Computed values

1. gas-phase reaction AlH2(OEt) → AlH2 + OEt: ωB97M-V//PBE0-D3(BJ) (remark: not checked against measurements) bond dissociation enthalpy at 298 K 484.2 kJ/mol, Gibbs energy of reaction at 298 K and 1 bar 435 kJ/mol, Gibbs energy of reaction at 500 K and 1 bar 401 kJ/mol, Gibbs energy of reaction at 700 K and 1 bar 367 kJ/mol
2. α-cristobalite SiO2(101) slab terminated with F at an areal density of 4.9 nm⁻², etch step (*O)SiF3 + FNO(g) → *ONO + SiF4(g) (FNO breaking the last Si-O back bond; once the site has reacted with 2 HF), 1.63 nm² cell: HSE06-D3(BJ)//r2SCAN+rVV10 (remark: not checked against measurements) adsorption energy before reaction (negative if bound) -0.40 eV, reaction energy (from the separated reactants to the separated products) 0.02 eV, reaction energy (from the separated reactants to the separated products, at the best site found) -0.04 eV, reaction energy (from the separated reactants to the adsorbed products, before desorption) -0.20 eV, desorption energy of the gaseous product 0.22 eV